Calculated properties

According to r2SCAN+U, Na6Mn2V4O15 in P2/c has a computed minimum direct band gap of 2.08 eV.

According to HSE, Li2CaRuF8 in Cmmm has a computed minimum direct band gap of 2.99 eV.

At the HSE level, La2TaMoN5 in P2_1 shows a computed minimum direct band gap of 0.45 eV, a computed SOC-corrected band gap of 0.21 eV and a computed lowest direct bandgap including spin-orbit interaction of 0.46 eV.

At the r2SCAN+rVV10 level, C6H6N2O2 in P2_1/c shows a computed minimum direct band gap of 1.98 eV.